1. Sc2Rh3Ir3B4 in P2/m: r²SCAN volume per atom 12.7 Å^3/atom
2. Sr5Ti2N6 in P-1: r²SCAN shear elastic modulus 41.6 GPa, E 106 GPa, ν 0.28, ρ_calc 4.50 g/cm3, incompressibility K 78.7 GPa, universal elastic anisotropy index 0.35
3. CeBr3Cl in C2/m: HSE06 theoretical energy gap 1.92 eV
4. KCaUCl6 in P-31c: r2SCAN+U Ca–Cl nearest-neighbor distance 2.74 Å, U–Cl nearest-neighbor distance 2.78 Å, K–Cl nearest-neighbor distance 3.17 Å
5. Ti2CTe in R3m: r²SCAN volume per atom 15.1 Å^3/atom
6. CaCr4S8 in R-3m: r²SCAN ρλ along the worst axis 102 ×10⁻¹⁶ Ω m², charge-current spin polarization Pj 90 %
7. CsKCuSb in Cmcm: r2SCAN+rVV10 shifted to the HSE06 gap a-axis refractive index at 589 nm 2.68, index of refraction for b-polarized light (589 nm) 3.06, real part of the refractive index for E ∥ c at 589 nm 3.74
8. AgNbTe2 in Cm: r2SCAN+rVV10 ρλ along the worst axis 171 ×10⁻¹⁶ Ω m²